Calculated properties

1. monoclinic Sn2Si5 in C2/m, substitutional B impurity at the Si site (BSi) (site 2 of 5), on 1 of 30 sublattice sites: DFT-r2SCAN a 6.996 Å, cell length b 4.040 Å, c-axis length 23.43 Å, ⟨dNN⟩ (dopant site, 4-fold coordination) 2.214 Å, relative variation of the volume per atom -2.047 %
2. cubic AuIn2 in Fm-3m, substitutional Y impurity at the Au site (YAu), on 1 of 8 sublattice sites: DFT-r2SCAN a 6.676 Å, ⟨dNN⟩ (dopant site, 8-fold coordination) 3.099 Å, relative variation of the volume per atom 4.758 %
3. FeAl in Pm-3m, W substituting for Al, 1 in 16: DFT-PBEsol a 2.850 Å, ⟨dNN⟩ (dopant site, 8-fold coordination) 2.477 Å, relative variation of the volume per atom 0.499 %
4. monoclinic ordered GeS0.25Se0.75 in P2_1/m: r2SCAN+rVV10 a 9.028 Å, cell length b 3.758 Å, c-axis length 10.91 Å
5. monoclinic Cu2CdSiS2Se2 in C2, substitutional As impurity at the S site (AsS), on 1 of 8 sublattice sites: DFT-r2SCAN a 11.98 Å, cell length b 5.595 Å, c-axis length 5.600 Å, ⟨dNN⟩ (dopant site, 4-fold coordination) 2.386 Å, relative variation of the volume per atom 1.045 %
6. hexagonal Nb2MoVS8 in P-6m2, substitutional Sb impurity at the S site (Sb_S) (site 1 of 4), Sb doping level: 3.12%: r2SCAN+D3(BJ) a 3.243 Å, c-axis length 24.79 Å, ⟨dNN⟩ (dopant site, 3-fold coordination) 2.928 Å, relative variation of the volume per atom 0.787 %
7. Ca3Mg3In2Ga, (10-10) film, about 14 Å thick (on the ordered crystal's own axes): DFT-PBEsol a 4.241 Å, cell length b 7.925 Å, avg. NN distance rNN 2.988 Å, separation of the outermost nuclei along the surface normal 12.22 Å
8. monoclinic Sr2MnZnO2S2 in Cm, substitutional Hg impurity at the Zn site (HgZn), on 1 of 4 sublattice sites: DFT-r2SCAN a 6.858 Å, cell length b 3.965 Å, c-axis length 11.65 Å, average distance from the dopant site to its nearest neighbor 2.171 Å, relative variation of the volume per atom 1.659 %
9. rutile SnO2 in P42/mnm, Au substituting for Sn, 1 in 8: DFT-r2SCAN a 4.797 Å, c-axis length 3.193 Å, ⟨dNN⟩ (dopant site, 6-fold coordination) 2.078 Å, relative variation of the volume per atom 0.823 %
10. orthorhombic Ca3Sn2O7 in Cmc2_1, substitutional S impurity at the O site (SO) (next to 2 Ca and 2 Sn), on 1 of 14 sublattice sites: DFT-HSE06 a 20.40 Å, cell length b 5.651 Å, c-axis length 5.713 Å, ⟨dNN⟩ (dopant site, 4-fold coordination) 2.567 Å, relative variation of the volume per atom 5.065 %
11. HfPt7 in Fmmm: DFT-r2SCAN a 5.599 Å, cell length b 5.600 Å, c-axis length 16.07 Å, density 20.35 g/cm3, avg. NN distance rNN 2.792 Å, average bond length from Hf to its 12 closest atoms 2.798 Å
12. V3Mo5N8 in P2/m: DFT-r2SCAN a 4.852 Å, cell length b 2.803 Å, c-axis length 11.11 Å
13. tetragonal Ni5Zn2As in I4/mmm: DFT-r2SCAN a 3.633 Å, c-axis length 13.81 Å, density 9.096 g/cm3, avg. NN distance rNN 2.485 Å, shortest interatomic distance 2.482 Å
14. Rb2K4SbBi in P-6m2: DFT-r2SCAN a 6.322 Å, c-axis length 10.79 Å
15. TaFe4Au in F-43m, In substituting for Au, 1 in 4: DFT-r2SCAN a 6.872 Å, ⟨dNN⟩ (dopant site, 16-fold coordination) 2.888 Å, relative variation of the volume per atom 0.843 %
16. tetragonal ordered Mg0.625Zn0.375O in I4/mmm, substitutional Cd impurity at the Mg site (CdMg) (site 2 of 2), on 1 of 10 sublattice sites: DFT-r2SCAN a 6.042 Å, c-axis length 8.541 Å, ⟨dNN⟩ (dopant site, 6-fold coordination) 2.233 Å, relative variation of the volume per atom 2.979 %